1. Sc2MnRh5B2 [P4/mbm], (110) facet, terminated by ScRh2 over B: r2SCAN vacuum work function 4.31 eV
2. AgIn3As2Se2 [P-4m2], (101) surface, ending in Ag over Se: r2SCAN+rVV10 vacuum work function 4.95 eV